Computed values

Within r2SCAN+rVV10, Ba<sub>4</sub>BiBr<sub>3</sub> (Cmmm, no. 65) is found to have a barium 5d density of states at the Fermi energy per eV per barium atom of 0.78, a bismuth 6s density of states at the Fermi energy per eV per bismuth atom of 0.017, a bismuth 6p density of states at the Fermi energy per eV per bismuth atom of 0.081 and a bromine 4p density of states at the Fermi energy per eV per bromine atom of 0.035.

CoGeAs (P2<sub>1</sub>/c, no. 14) was studied in r2SCAN, where its cobalt 3d density of states at the Fermi energy per eV per cobalt atom equals 0.40, its germanium 4s density of states at the Fermi energy per eV per germanium atom equals 0.024, its germanium 4p density of states at the Fermi energy per eV per germanium atom equals 0.22, its arsenic 4s density of states at the Fermi energy per eV per arsenic atom equals 0.013 and its arsenic 4p density of states at the Fermi energy per eV per arsenic atom equals 0.25.

Within r2SCAN, MgZn<sub>11</sub>Al (C2/m, no. 12) is found to have a zinc 3d density of states at the Fermi energy per eV per zinc atom of 0.007 and an aluminum 3p density of states at the Fermi energy per eV per aluminum atom of 0.28.

Within r2SCAN, Y<sub>3</sub>RhAg<sub>2</sub> (Cmmm, no. 65) is found to have an yttrium 4d density of states at the Fermi energy per eV per yttrium atom of 0.75, a rhodium 4d density of states at the Fermi energy per eV per rhodium atom of 0.37 and a silver 4d density of states at the Fermi energy per eV per silver atom of 0.068.

Mg<sub>2</sub>Cu (I4/mcm, no. 140) was studied in r2SCAN, where its copper 3d density of states at the Fermi energy per eV per copper atom equals 0.052.

Sc<sub>3</sub>RhIn<sub>2</sub>GaGe<sub>2</sub> (Amm2, no. 38) was studied in r2SCAN, where its scandium 3d density of states at the Fermi energy per eV per scandium atom equals 0.60, its rhodium 4d density of states at the Fermi energy per eV per rhodium atom equals 0.22, its indium 5s density of states at the Fermi energy per eV per indium atom equals 0.011, its indium 5p density of states at the Fermi energy per eV per indium atom equals 0.16, its gallium 4s density of states at the Fermi energy per eV per gallium atom equals 0.014 and its gallium 4p density of states at the Fermi energy per eV per gallium atom equals 0.13.

Sr<sub>2</sub>Zn<sub>2</sub>Ga (C2/m, no. 12) was studied in r2SCAN, where its strontium 4d density of states at the Fermi energy per eV per strontium atom equals 0.64, its zinc 3d density of states at the Fermi energy per eV per zinc atom equals 0.009, its gallium 4s density of states at the Fermi energy per eV per gallium atom equals 0.025 and its gallium 4p density of states at the Fermi energy per eV per gallium atom equals 0.81.

Within r2SCAN, Ba<sub>3</sub>AgZn<sub>3</sub> (C2/m, no. 12) is found to have a barium 5d density of states at the Fermi energy per eV per barium atom of 1.26, a silver 4d density of states at the Fermi energy per eV per silver atom of 0.034 and a zinc 3d density of states at the Fermi energy per eV per zinc atom of 0.006.

Within r2SCAN, ZnGa9Al2 (P4/mmm) is found to have a zinc 3d density of states at the Fermi energy per eV per zinc atom of 0.013, a gallium 4s density of states at the Fermi energy per eV per gallium atom of 0.11, a gallium 4p density of states at the Fermi energy per eV per gallium atom of 0.29 and an aluminum 3p density of states at the Fermi energy per eV per aluminum atom of 0.28.

K<sub>3</sub>Co<sub>2</sub>Br<sub>8</sub> (R-3m, no. 166) was studied in r2SCAN+U+rVV10, where its cobalt 3d density of states at the Fermi energy per eV per cobalt atom equals 0.34 and its bromine 4p density of states at the Fermi energy per eV per bromine atom equals 0.82.

Within r2SCAN, La3Ag2Ga (P4/mmm) is found to have a lanthanum 5d density of states at the Fermi energy per eV per lanthanum atom of 1.09, a lanthanum 4f density of states at the Fermi energy per eV per lanthanum atom of 0.11, a silver 4d density of states at the Fermi energy per eV per silver atom of 0.074, a gallium 4s density of states at the Fermi energy per eV per gallium atom of 0.039 and a gallium 4p density of states at the Fermi energy per eV per gallium atom of 0.34.

Sc<sub>6</sub>Ni<sub>16</sub>Ga<sub>7</sub> (Fm-3m, no. 225) was studied in r2SCAN, where its scandium 3d density of states at the Fermi energy per eV per scandium atom equals 0.77, its nickel 3d density of states at the Fermi energy per eV per nickel atom equals 0.73, its gallium 4s density of states at the Fermi energy per eV per gallium atom equals 0.040 and its gallium 4p density of states at the Fermi energy per eV per gallium atom equals 0.49.